Al2RhFe in P4/mmm
functional: r²SCAN
magnetic moment: 0.00 μB/atom